Computed values

| Crystal | Space group | System | Method | Result |
|---|---|---|---|---|
| Ni-In-Ga compound Ni₃InGa₂ | P6/mmm | compare: mixture | LDA | volume in LDA 14.15 Å³ per atom; formation energy in LDA -0.384 eV per atom |
| lithium barium tungsten oxide (Li₂BaW₂O₈) | C2/c | compare: mixture | LDA | volume in LDA 15.25 Å³ per atom; formation energy in LDA -2.649 eV per atom |
| cobalt scandium telluride (CoScTe) | F4̄3m | compare: mixture | LDA | volume in LDA 17.25 Å³ per atom; formation energy in LDA -0.929 eV per atom |
| NiGeO3 | P21/c | compare: mixture | LDA | volume in LDA 10.50 Å³ per atom; formation energy in LDA -1.432 eV per atom; largest moment on an atom in LDA 1.49 μB |